hexagonal HfMnSi (space group P6̄2m); r2SCAN meta-GGA; magnetisation: 0.65 T; spin polarisation at Fermi level: 52 %
CaCuCl4 (space group P21/c); r2SCAN+U+rVV10; magnetisation: 0.081 T
tetragonal FeCoAl₂ (space group P4/mmm); r2SCAN meta-GGA; magnetisation: 0.21 T; spin polarisation at Fermi level: -56 %
triclinic CsFePO₄·6H₂O (space group P1); r2SCAN+U; magnetisation: 0.18 T